Simulation summary

r2SCAN+rVV10 predicts that monoclinic Na3TmBi2Se6 [C2/m] has an average electron effective mass of 0.47 m_0.